Calculated properties

At the r²SCAN+rVV10 level, the etch step (*O)SiF2(CH3) + HF(g) → *OH + SiF3(CH3)(g) (HF breaking the last Si-O back bond) on α-cristobalite SiO2(101) slab terminated by 4.9 single Si–OH groups per nm² of surface (1.63 nm² supercell) shows a length of the new O-H bond in the product of 0.97 Å.